Simulation summary

crystal; space group; method; unit-cell edge length a [Å]; lattice parameter c [Å]; density ρ [g/cm^3]; average nearest-neighbour interatomic distance [Å]; shortest Pt–X distance (X in the first shell) [Å]; longest Pt–neighbour distance in the first coordination sphere [Å]
ordered Zr₀.₅Ti₀.₅PtSi; P-4m2; DFT-r2SCAN; 4.236; 5.996; 9.035; 2.581; 2.552; 2.639